Calculated properties

BEEF-vdW, on RPBE's structures predicts that the (0001) surface of LiNi2Se2 (P-3m1) has an E_ads(Cl) from BEEF-vdW of -1.85 eV.